* Ca2AsPS6 (space group R3): RPA@r2SCAN (remark: doubtful: it includes the strain energy of another functional's geometry) enthalpy of formation -1.16 eV atom⁻¹
* ordered Sn1.5Si1.5Pb (space group P3m1): AM05 enthalpy of formation 0.31 eV atom⁻¹
* LiSeS7 (space group Cm): rVV10 enthalpy of formation -0.27 eV atom⁻¹
* In2SiGeO6 (space group P31m): DFT-LDA enthalpy of formation -1.99 eV atom⁻¹
* Ga3AlP3Sb (space group Amm2): vdW-DF2 enthalpy of formation -0.39 eV atom⁻¹
* NiCdGa (space group Amm2): DFT-LDA enthalpy of formation -0.16 eV atom⁻¹
* palladium monosilicide (space group P4/nmm): MS1 enthalpy of formation -0.47 eV atom⁻¹ [experiment: PdSi (Pnma): formation enthalpy = -54 kJ/mol]
* Sc3InS6 (space group R3): MACE-MPA-0 (machine-learned potential) enthalpy of formation -1.53 eV atom⁻¹